Computed values

solid Mg(tmeda)(hfac)2, molecular crystal, space group C2/c, 2 formula units per primitive cell by rev-vdW-DF2 → mass density 1.626 g/cm^3, lattice constant along the unique axis 14.535 Å
tetragonal (P42/nmc) Hf0.5Zr0.5O2 with Gd on 12.5% of the cation sites, Ce on 6.25% of the cation sites and compensating vacancies on 3.12% of the O sites, stress-free, one quasi-random Hf13Zr13Gd4Ce2O62 cell by r²SCAN+rVV10 (remark: the tetragonal cell is distorted, and is tetragonal only on average; nearer to cubic than to tetragonal) → density ρ 8.190 g/cm^3, effective frequency of the polar lattice vibrations 266 cm-1
Gd-doped tetragonal (P42/nmc) Hf0.5Zr0.5O2 with Gd on 6.25% of cation sites and compensating vacancies on 1.56% of O sites, clamped to the polar phase's (001) plane at -3% biaxial strain, in its own lowest orientation, one quasi-random Hf15Zr15Gd2O63 cell by r²SCAN+rVV10 → density ρ 8.500 g/cm^3, effective frequency of the polar lattice vibrations 220 cm-1
solid ZnCl2, framework structure, space group Pna21, 4 formula units per primitive cell by rev-vdW-DF2 → mass density 3.058 g/cm^3, minimum lattice parameter, min(a, b, c) 6.117 Å, median of the three unit-cell edge lengths 6.420 Å, largest lattice constant 7.537 Å, lowest non-acoustic phonon frequency at the Gamma point 46 cm-1
yttrium–gallium co-doped tetragonal ZrO2 (P42/nmc), on 6.25% and 6.25% of cation sites respectively, with 3.12% of O sites vacant as compensation, stress-free, one quasi-random Zr28Y2Ga2O62 cell by r²SCAN+rVV10 → density ρ 5.995 g/cm^3, effective frequency of the polar lattice vibrations 262 cm-1
Re2Al (amorphous), melt-quenched by GGA-PBEsol (remark: not fully relaxed; a learned potential made the glass) → density (ρ) 14.8 g/cm^3, volume change from the I4/mmm crystal with as many atoms (uncertain by 0.5 points or more) 5.9 %
Y-doped tetragonal (P42/nmc) ZrO2 with Y on 6.25% of cation sites and compensating vacancies on 1.56% of O sites, clamped to the polar phase's (111) plane at -1% biaxial strain, in its own lowest orientation, one quasi-random Zr30Y2O63 cell by r²SCAN+rVV10 → density ρ 6.068 g/cm^3, effective frequency of the polar lattice vibrations 224 cm-1
calcium- and titanium-codoped wurtzite GaN, with 12.5% and 12.5% of cation sites occupied, respectively, stress-free, one quasi-random Ga36Ca6Ti6N48 cell by r²SCAN+rVV10 → density ρ 5.301 g/cm^3, effective polar phonon frequency for E ⊥ c 513 cm-1, effective polar-mode frequency along the c-axis 477 cm-1
tantalum (Im-3m), random substitution of tantalum by aluminum, 6.0 per 100 lattice sites by GGA-PBEsol → density ρ 16.4 g/cm^3, (V − V_perfect)/V_perfect at equal number of lattice sites (uncertainty ≥ 0.5 pp) -0.6 %
zinc- and hafnium-codoped wurtzite GaN, with 4.17% and 4.17% of cation sites occupied, respectively, stress-free, one quasi-random Ga44Zn2Hf2N48 cell by r²SCAN+rVV10 → density ρ 6.372 g/cm^3, effective polar phonon frequency for E ⊥ c 548 cm-1, effective polar-mode frequency along the c-axis 520 cm-1
polar o-Hf0.5Zr0.5O2 with 18.8% of the cations replaced by Cr and 4.69% of the O sites left vacant as compensation, stress-free, one quasi-random Hf13Zr13Cr6O61 cell by r²SCAN+rVV10 → density ρ 7.580 g/cm^3
polar o-phase (Pca21) HfO2 containing uncompensated O vacancies at a site concentration of 1.56%, (001) film at -2% biaxial strain, Hf32O63 cell by r²SCAN+rVV10 → density ρ 10.846 g/cm^3, effective frequency of the polar lattice vibrations 332 cm-1
cation-codoped polar orthorhombic ZrO2 containing Y (6.25% of cation sites) and Nb (6.25% of cation sites), (001) film at -2% biaxial strain, one quasi-random Zr28Y2Nb2O64 cell by r²SCAN+rVV10 → density ρ 6.172 g/cm^3, effective frequency of the polar lattice vibrations 318 cm-1
cobalt (P6_3/mmc), random substitution of cobalt by silicon, 12.0 per 100 lattice sites, begun with parallel moments by GGA-PBEsol → density ρ 8.91 g/cm^3, (V − V_perfect)/V_perfect at equal number of lattice sites (uncertainty ≥ 0.5 pp) 0.0 %
wurtzite Al0.67Sc0.33N doped with 16.7% Ga on the cation sites, (0001) film at +2% biaxial strain, one quasi-random Al24Sc16Ga8N48 cell by r²SCAN+rVV10 → density ρ 3.793 g/cm^3, effective polar phonon frequency for E ⊥ c 573 cm-1, effective polar-mode frequency along the c-axis 441 cm-1
WSi2 (I4/mmm), randomly placed W vacancies, 3.2 per 100 lattice sites, or 10% of the W sites by GGA-PBEsol → density ρ 9.30 g/cm^3, (V − V_perfect)/V_perfect at equal number of lattice sites (uncertainty ≥ 0.5 pp) -0.8 %
tetragonal (P42/nmc) ZrO2:Y,F with Y at a cation-site fraction of 12.5% and F at an anion-site fraction of 6.25%, stress-free, one quasi-random Zr28Y4O60F4 cell by r²SCAN+rVV10 (remark: the tetragonal cell is distorted, and is tetragonal only on average) → density ρ 5.956 g/cm^3, effective frequency of the polar lattice vibrations 207 cm-1
cobalt monosilicide (P2_13), H atoms dispersed at random in the lattice interstices, 3.1 per 100 lattice sites by GGA-PBEsol → density ρ 6.80 g/cm^3, (V − V_perfect)/V_perfect at equal number of lattice sites (uncertainty ≥ 0.5 pp) 0.8 %
amorphous Ru45Ta30C25, melt-quenched by GGA-PBEsol (remark: a learned potential made the glass) → density (ρ) 13.2 g/cm^3
zinc- and titanium-codoped wurtzite AlN, with 8.33% and 8.33% of cation sites occupied, respectively, (0001) film at -1% biaxial strain, one quasi-random Al40Zn4Ti4N48 cell by r²SCAN+rVV10 → density ρ 3.635 g/cm^3, effective polar phonon frequency for E ⊥ c 658 cm-1, effective polar-mode frequency along the c-axis 573 cm-1
(Ge, Ti) co-doped monoclinic Hf0.5Zr0.5O2 (P21/c) with 3.12% Ge and 3.12% Ti on the cation sites, stress-free, one quasi-random Hf15Zr15GeTiO64 cell by r²SCAN+rVV10 → density ρ 7.824 g/cm^3, effective frequency of the polar lattice vibrations 342 cm-1
wurtzite GaN with Zn on 12.5% of the cation sites and W on 4.17% of the cation sites, stress-free, one quasi-random Ga40Zn6W2N48 cell by r²SCAN+rVV10 → density ρ 6.334 g/cm^3, effective polar phonon frequency for E ⊥ c 513 cm-1, effective polar-mode frequency along the c-axis 476 cm-1
W39Si23N38 (amorphous), without spin by RPBE on rescaled r²SCAN cells (remark: not checked against measurements; a learned potential made the glass) → density (ρ) 10.66 g/cm^3
ZrO2:Ce (12.5 cat%) in the monoclinic P21/c phase, clamped to the polar phase's (111) plane at +2% biaxial strain, in its own lowest orientation, one quasi-random Zr28Ce4O64 cell by r²SCAN+rVV10 → density ρ 6.150 g/cm^3, effective frequency of the polar lattice vibrations 319 cm-1
polar o-HfO2 with 12.5% of the cations replaced by Yb and 3.12% of the O sites left vacant as compensation, stress-free, one quasi-random Hf28Yb4O62 cell by r²SCAN+rVV10 → density ρ 10.296 g/cm^3, effective frequency of the polar lattice vibrations 290 cm-1
titanium trialuminide (I4/mmm), random substitution of titanium by aluminum, D022 structure, 3.1 per 100 lattice sites, or 12% of the Ti sites by GGA-PBEsol → density ρ 3.34 g/cm^3, (V − V_perfect)/V_perfect at equal number of lattice sites (uncertainty ≥ 0.5 pp) 0.6 %
tetragonal (P42/nmc) Hf0.5Zr0.5O2 with Be on 3.12% of the cation sites and compensating vacancies on 1.56% of the O sites, clamped to the polar phase's (111) plane at -2% biaxial strain, in its own lowest orientation, one quasi-random Zr16Hf15BeO63 cell by r²SCAN+rVV10 (remark: the tetragonal cell is distorted, and is tetragonal only on average) → density ρ 8.019 g/cm^3, effective frequency of the polar lattice vibrations 248 cm-1
Er-doped tetragonal (P42/nmc) ZrO2 with Er on 6.25% of cation sites and compensating vacancies on 1.56% of O sites, clamped to the polar phase's (001) plane at 0% biaxial strain, in its own lowest orientation, one quasi-random Zr30Er2O63 cell by r²SCAN+rVV10 → density ρ 6.207 g/cm^3, effective frequency of the polar lattice vibrations 211 cm-1
magnesium- and tantalum-codoped wurtzite AlN, with 25% and 12.5% of cation sites occupied, respectively, (0001) film at 0% biaxial strain, one quasi-random Al30Mg12Ta6N48 cell by r²SCAN+rVV10 → density ρ 4.369 g/cm^3, effective polar phonon frequency for E ⊥ c 611 cm-1, effective polar-mode frequency along the c-axis 537 cm-1
tetragonal (P42/nmc) Hf0.5Zr0.5O2 with Ce on 6.25% of the cation sites, clamped to the polar phase's (001) plane at -1% biaxial strain, in its own lowest orientation, one quasi-random Hf15Zr15Ce2O64 cell by r²SCAN+rVV10 → density ρ 8.307 g/cm^3, effective frequency of the polar lattice vibrations 197 cm-1
solid Ga2(hmds)2(Me)2(NH2)2, molecular crystal, space group P21/c, 2 formula units per primitive cell by rev-vdW-DF2 → mass density 1.312 g/cm^3, lattice constant along the unique axis 16.274 Å
solid Al2(C8H15N2)2(Me)4 (C8H15N2 has SMILES CC(C)(C)N=C1CCC[N-]1), molecular crystal, space group P21/c, 4 formula units per primitive cell by rev-vdW-DF2 → mass density 1.148 g/cm^3, lattice constant along the unique axis 17.794 Å